Computed values

[DFT-HSE06] IrPdKO6 [P312]: theoretical smallest direct gap = 0.77 eV